At the PBEsol level, Ti2Ru4RhAl3 (space group P4mm) (under biaxial strain of -2.25% in the (110) plane, other dimensions fixed) shows an average distance from each atom to its closest neighbor of 2.528 Å, a distance from rhodium to the closest atom in its first coordination shell of 2.565 Å and a largest Rh–ligand distance in the first coordination shell of 2.983 Å.
According to HSE06@PBE, ordered Si0.5Ge2.5N4 (space group Pm) (under biaxial strain of +1.5% in the (010) plane, other dimensions fixed) has a computed energy band gap of 3.61 eV.
At the MACE-MPA-0 (machine-learned potential) level, PdCuCo4 (space group P4/mmm) shows a heat of formation of 0.72 eV per atom.
According to PBEsol, BeSnCTe (space group I2_12_12_1) (under an applied pressure of 4.5 GPa) (remark: doubtful) has a DOS near EF (about ±0.2 eV) of 0.182 states/eV per atom.
At the PBE+rVV10L level, LiCa2GaO4 (space group P4/mmm) shows a DOS near EF (about ±0.2 eV) of 0.194 states/eV per atom.
According to MACE-MPA-0 (machine-learned potential), FeCoB2 (space group P2_1/m) has a heat of formation of -0.37 eV per atom.
According to PET-OMAD-S+D3(BJ) (machine-learned potential), ordered AlSe0.5S0.5 (space group P-6m2) has a lowest zone-centre optic mode frequency (negative when imaginary) of -92.02 cm⁻¹.
At the EAM (force field) level, η2-AlCu (space group C2/m) (biaxially strained by +1.2% in the (100) plane) shows an E(ε) − E(0) of 2.699 meV atom⁻¹ and an average in-plane stress (tensile positive) of 2.636 GPa.
According to CHGNet 0.3.0 (machine-learned potential), Pb2ScBiO6 (space group P4/mmm) (under an applied pressure of 3 GPa) has an average volume per atom of 14.6 Å3/atom.
At the GLLB-SC level, CdMg2ZnO4 (space group Pm) (+2.25% shear strain between [010] and [001]) shows a computed min. direct gap of 3.558 eV.
At the HSE06@PBE level, WMoSTe3 (space group P3m1) (-2% uniaxial strain along [1-100]) shows a computed min. direct gap of 1.199 eV.
According to PET-MAD-S 1.6 (machine-learned potential), CoGe2 (space group Cmce) (biaxially strained by +1% in the (001) plane) has an E(ε) − E(0) of 1.959 meV atom⁻¹ and an average in-plane stress (tensile positive) of 2.247 GPa.